Calculated properties

When PdNi4Cu4In3 (P3m1) (at p = 6 GPa) is calculated with r²SCAN-L, the density of states within about 0.4 eV of the Fermi energy is 0.508 states/eV per atom.
We ran r2SCAN on Ag12In3Bi (Im-3m) (-1.2% axial strain in the [001] direction) (remark: doubtful: the k-mesh, or the interpolation on it, may be too coarse) and found that its density of states within about 0.4 eV of the Fermi energy is 0.297 states/eV per atom.
We ran LDA on Hf5VC6 (C2/m) and found that its density of states within about 0.4 eV of the Fermi energy is 0.283 states/eV per atom.
We ran r2SCAN on In8O8Te3S (P4/mmm) (same cell size and shape as Bi8O8Te3S) and found that its density of states within about 0.4 eV of the Fermi energy is 0.208 states/eV per atom.
We ran HSE06+D3(BJ) on C10H12Cl2AgN4O2 (P-1) (at p = 1.5 GPa) (remark: doubtful: the average over energy may be far from the value at the Fermi level itself, and can even change the other way) and found that its density of states within about 0.4 eV of the Fermi energy is 0.077 states/eV per atom.
When SnW3Se5Te3 (P3m1) (same cell size and shape as VW3Se5Te3) is calculated with PBEsol+SOC, the density of states within about 0.4 eV of the Fermi energy is 0.510 states/eV per atom.
We ran PBEsol on Nb3Se4 (P6_3/m) and found that its density of states within about 0.4 eV of the Fermi energy is 0.411 states/eV per atom, its shear modulus (VRH average) is 48.97 GPa, its Hill-averaged Young's modulus is 123.3 GPa, its elastic tensor component C11 is 124.6 GPa, its elastic tensor component C12 is 41.25 GPa and its elastic tensor component C13 is 72.61 GPa.
We ran TM on MnRhCoAl (F-43m) and found that its density of states within about 0.4 eV of the Fermi energy is 0.564 states/eV per atom, its spin polarisation of the electronic states near the Fermi level is 71.14 % and its maximum local spin moment is 3.009 Bohr magnetons.
When La5ZnPb3 (P63/mcm) (-0.8% biaxial strain in the (0001) plane) is calculated with r2SCAN, the density of states within about 0.4 eV of the Fermi energy is 1.022 states/eV per atom, the ΔE vs. the undeformed cell is 1.489 meV/atom and the mean biaxial stress (tension positive) is -0.914 GPa.
When MgIn2AlSn2 (Ibam) is calculated with r2SCAN (remark: doubtful), the density of states within about 0.4 eV of the Fermi energy is 0.302 states/eV per atom.
We ran rev-vdW-DF2 on TiMo3Se6Te2 (Imm2) ((010) plane strained biaxially by +2.25%) and found that its density of states within about 0.4 eV of the Fermi energy is 0.433 states/eV per atom, its ΔE vs. the undeformed cell is 10.44 meV/atom and its mean biaxial stress (tension positive) is 3.497 GPa.
We ran HSE06+D3(BJ) on ZrTeSe (P-3m1) and found that its density of states within about 0.4 eV of the Fermi energy is 0.181 states/eV per atom.